DFT results

interstitial H near the interface of amorphous Al2O3 on amorphous SiO2, 1.5 Å into the amorphous SiO2 from interface 2, bonded to 1 O at charge +1, bonded to 1 Al at charge -1 / r2SCAN (remark: one site in one model; one charge is only metastable; the H stays a proton, with its electrons on the stack's own atoms; the same calculation in HSE06 missed its lab check) / transition level above valence band of amorphous Al2O3 (+1/0) 4.39 eV